{"compound": "(110)-oriented Ir2Lu5 surface", "space_group": "C2/c", "system": "11.6 Å slab", "method": "r²SCAN+SOC", "density of states within about 0.2 eV of the Fermi level [states/eV per atom]": 0.752}
{"compound": "(110)-oriented Nb10C7 surface", "space_group": "C2/m", "system": "9.7 Å slab", "method": "GAM", "work function [eV]": 3.77}
{"compound": "Ti2MoMn3", "system": "(110) film, about 8 Å thick", "method": "PBEsol", "density of states within about 0.2 eV of the Fermi level [states/eV per atom]": 0.999, "spin polarisation near the Fermi level [%]": -22.66, "largest spin moment on one atom [μB]": 1.862}
{"compound": "SnSi4Ge5", "space_group": "R3m", "method": "r2SCAN", "density of states within about 0.4 eV of the Fermi level [states/eV per atom]": 0.056}
{"compound": "SrH2S2", "space_group": "P-3m1", "method": "rVV10", "mean electron mass [electron masses]": 0.60}
{"compound": "LiRbBr2", "space_group": "Immm", "method": "PBEsol+D3", "bulk modulus [GPa]": 16}
{"compound": "Zn18Mg3S9P2Te10", "space_group": "Cm", "system": "two solute atoms near each other", "method": "r2SCAN", "lattice constant a [Å]": 18.12, "lattice constant b [Å]": 11.93, "lattice constant c [Å]": 10.11, "shortest distance between the two P atoms [Å]": 3.873}
{"compound": "Ru2Te3", "space_group": "R-3", "method": "PBEsol", "bulk modulus [GPa]": 85}
{"compound": "IrRu", "space_group": "Cm", "system": "point defect V_Ir[0] (site 4 of 5), supercell of 30 atoms, under iridium-rich conditions", "method": "r2SCAN", "defect formation energy [eV]": 2.41}
{"compound": "Mn3Pt", "space_group": "Pm-3m", "system": "Li substituting for Mn, 1 in 24", "method": "PBEsol", "remark": "doubtful: the cells may be in different spin or electronic states, so their differences needn't come from the stated change", "net spin moment of the cell [μB]": 14.03}
{"compound": "In2Cu9Zr", "space_group": "R-3m", "system": "point defect V_In[0], supercell size: 36 atoms", "method": "r2SCAN", "density of states within about 0.4 eV of the Fermi level [states/eV per atom]": 0.438}
{"compound": "Ti2Pd2InSb", "space_group": "Fdd2", "system": "Ge substituting for In, 1 in 4", "method": "PBEsol", "calculated widest gap near the Fermi level [eV]": 0.483, "calculated gap between filled and empty levels [eV]": 0.000}
{"compound": "ZnIr3W2", "space_group": "P4/mmm", "system": "point defect Ga_Zn, 1 of 4 replaced", "method": "r2SCAN", "density of states within about 0.4 eV of the Fermi level [states/eV per atom]": 0.394}
{"compound": "GaAl5S6", "space_group": "Cm", "method": "r²SCAN+D3(BJ)", "density [g/cm³]": 2.514, "mean distance to the nearest neighbour [Å]": 2.305, "lattice constant b [Å]": 3.573, "lattice constant c [Å]": 9.440, "β of the conventional cell [°]": 104.7, "mean distance from Ga to its 4 nearest neighbours [Å]": 2.386}
{"compound": "(100)-oriented MoV2O6 surface", "space_group": "P42/mnm", "system": "7.0 Å slab", "method": "PBEsol", "remark": "doubtful", "surface energy [J/m²]": 0.94}
{"compound": "theta-CuAl2", "space_group": "I4/mcm", "system": "point defect Ir_Cu, with 6.25% iridium", "method": "r2SCAN", "lattice constant a [Å]": 6.022, "lattice constant c [Å]": 4.794, "mean distance from the doped site to its 10 nearest neighbours [Å]": 2.546, "change in volume per atom [%]": 0.616}
{"compound": "GaNi4Pt4", "space_group": "I4/mmm", "method": "LDA", "remark": "doubtful: it includes the strain energy of another functional's geometry", "energy of formation [eV per atom]": -0.22}
{"compound": "MnNi5", "space_group": "P-62m", "system": "(10-10) surface, 3.7 Å film", "method": "PBEsol", "surface energy [J/m²]": 2.73}
{"compound": "Al2HfSr3O9", "space_group": "P-3m1", "method": "HSE06", "density of states within about 0.4 eV of the Fermi level [states/eV per atom]": 0.400, "shear modulus (Hill average) [GPa]": 86.25, "Young's modulus (Hill average) [GPa]": 220.0, "elastic constant C11 [GPa]": 280.5, "elastic constant C12 [GPa]": 107.8, "elastic constant C13 [GPa]": 103.1}
{"compound": "Sn2Ge5Si", "space_group": "Pm", "system": "point defect V_Sn[0] (next to 2 Ge and 2 Si), 32-atom supercell, elemental reference states", "method": "SOGGA", "remark": "doubtful: it includes the strain energy of another functional's geometry", "defect formation energy [eV]": 3.08}
{"compound": "(101)-oriented GaZn4Ca5 surface", "space_group": "P4/mmm", "system": "14.2 Å slab", "method": "SG4", "work function [eV]": 3.12}
{"compound": "CoC4N2H8O4", "space_group": "C2/m", "system": "point defect H_i[0], 38-atom supercell, elemental reference states", "method": "r²SCAN+D3(BJ)", "defect formation energy [eV]": 1.08}
{"compound": "La3BiSe2", "space_group": "P-3m1", "method": "PBEsol", "density of states within about 0.4 eV of the Fermi level [states/eV per atom]": 0.512}
{"compound": "(110)-oriented AuNaC2 surface", "space_group": "P4/mmm", "system": "13.1 Å slab", "method": "HSE06", "surface energy [J/m²]": 0.15}
{"compound": "(10-10)-oriented SrKSb surface", "space_group": "P63/mmc", "system": "5.0 Å slab", "method": "r2SCAN", "mean distance to the nearest neighbour [Å]": 3.337, "distance between the film's outermost nuclei [Å]": 3.583, "shortest distance between two atoms [Å]": 3.207}
{"compound": "Zn2Cd3Se3Te2", "space_group": "P1", "system": "point defect In_Zn (next to 3 Se and 1 Te), 1 of 6 replaced", "method": "HSE06", "remark": "doubtful: a hybrid seldom loses a moment, so this one has probably kept a false state from its start", "calculated widest gap near the Fermi level [eV]": 0.820, "calculated gap between filled and empty levels [eV]": 0.000, "net spin moment of the cell [μB]": 0.000, "largest spin moment on one atom [μB]": 0.000}
{"compound": "Ta7Si", "space_group": "I4/mmm", "method": "PBEsol", "volume [Å³ per atom]": 17.2}
{"compound": "(100)-oriented CaSr4S5 surface", "space_group": "I4/mmm", "system": "6.3 Å slab", "method": "HSE06", "ionization potential [eV]": 4.30}
{"compound": "(010)-oriented NiY2P surface", "space_group": "Amm2", "system": "11.6 Å slab", "method": "r2SCAN", "surface energy [J/m²]": 1.57}
{"compound": "Al5CuY3", "system": "film with its surfaces parallel to the (10-10) planes, thickness ≈ 12 Å, indices referred to the ordered cell", "method": "HSE06", "calculated band gap [eV]": 0.00}
{"compound": "(11-20)-oriented Mo4W3Nb2 surface", "space_group": "P-3m1", "system": "6.7 Å slab", "method": "HSE06", "work function [eV]": 4.77}
{"compound": "TaMn2Ge", "space_group": "P4/mmm", "method": "SevenNet-0 (machine-learned potential)", "remark": "doubtful: it relaxed to a cell whose proportions differ from the given one's by over 8%", "energy of formation [eV per atom]": -0.16}